DFT results

r²SCAN+rVV10 run on bilayer of GaSe-type GaInS2 (S-Ga-In-S from the bottom) on GaSe with its upper layer shifted 1/6 of the cell's long diagonal from AbbA AbbA stacking, sites lettered from the bottom, anions in capitals, strained to a common lattice, AbbA BccB is at 1/3 (remark: not checked against measurements) finished: relative stacking energy (AbbA BccB set to zero) = 45.00 meV per unit cell, d_int (distance between the layers' facing atomic planes) = 3.604 Å, Δφ (electrostatic potential in vacuum, above minus below) = -374.7 mV
r²SCAN+rVV10 run on a bilayer of GaSe-type Ga2SSe (S-Ga-Ga-Se from the bottom) on GaSe with its upper layer shifted 1/6 of the cell's long diagonal from AbbA AbbA stacking, sites lettered from the bottom, anions in capitals, strained to a common lattice, AbbA BccB is at 1/3 (remark: not checked against measurements) finished: relative stacking energy (AbbA BccB set to zero) = 43.11 meV per unit cell, d_int (distance between the layers' facing atomic planes) = 3.618 Å, Δφ (electrostatic potential in vacuum, above minus below) = 226.4 mV